RbLaSeS in R3m (at 600 K) was studied in r2SCAN+rVV10, where its κ_lat equals 1.4 W/m·K, its lattice thermal conductivity without isotope scattering equals 1.4 W/m·K, its lattice thermal conductivity including grain-boundary scattering (100 nm grains) equals 1.2 W/m·K, its lattice thermal diffusivity α_L equals 1.1 mm²/s, its C_V per unit volume equals 1.28 MJ/(m³ K) and its heat-capacity-weighted phonon–phonon linewidth in per cent of frequency equals 3.6.